DFT results

formula, system, method, remark, result
(101) face of α-cristobalite (SiO₂) bearing 4.9 OCH₃ groups per square nanometer, "reaction OMe* + MoCl5 → Cl* + MoCl4(OMe), 1.63 nm² of surface per supercell", HSE06-D3(BJ)//r2SCAN+rVV10, "r2SCAN+rVV10 missed its lab check on barriers; an approximate top, which may be no true saddle", reaction barrier from the adsorbed state 1.22 eV; ΔE_TS (vs. separated reactants) 0.40 eV
clean (100)-oriented TiN surface, "reaction C8H11O2Si* + H2 → C8H12O2Si + H* at a full inhibitor layer of trimethoxy(phenyl)silane (bound by SiPh(OMe)3 → SiC8H11O2* + CH3O*; 1.1 per nm²), 1.78 nm² of surface per supercell", rev-vdW-DF2//r2SCAN+rVV10, r2SCAN+rVV10 missed its lab check on layers' densities and losses; its electronic state is in doubt; other bonds change too, reaction barrier from the adsorbed state 2.08 eV; ΔE_TS (vs. separated reactants) 1.95 eV; energy of the adsorbed products relative to the separated reactants 1.36 eV; energy of desorption of the volatile product 0.84 eV
amorphous HfO2 with 6.7 OH per nm², "reaction SiMe2(C2H4CF3)(NMe2) → SiMe2(C2H4CF3)* + NMe2* (SiMe2(C2H4CF3)(NMe2) = (dimethylamino)dimethyl(3,3,3-trifluoropropyl)silane), 1.19 nm² cell", r2SCAN+rVV10, this method missed its lab check on barriers; one patch of a glass that a learned potential made; other bonds change too; the saddle covers only part of the step, reaction barrier from the adsorbed state 0.87 eV; ΔE_TS (vs. separated reactants) -0.49 eV